Within HSE, the vacancy-H pair (V_Si–H_i) in 4H-carborundum (4H, quasi-cubic Si site, q = -2, S = 1/2, approx. C1 symmetry) is found to have a total spin-up minus spin-down population of the C atoms of 0.93 electrons, a total spin-up minus spin-down population of the H atoms of 0.02 electrons and a total spin-up minus spin-down population of the Si atoms of 0.05 electrons.